Simulation summary

Calculations on the band of the Si-O stretch of OH bonded to Si (mixed with the motion of the slab's own bonds; one mode per cell) at the reacting site before the step O-HfBr3* + H2S → O-HfBr2(SH)* + HBr (earlier: HfBr4 binds at O-H and loses Br as HBr) on α-cristobalite SiO2(101) slab bearing 4.9 single silanols (≡Si-OH) per square nanometer of surface (slab model with a cell area of 1.6 nm²) with HSE06-D3(BJ) (remark: not checked against measurements) yield an out-of-plane IR intensity per cell of 14 km/mol.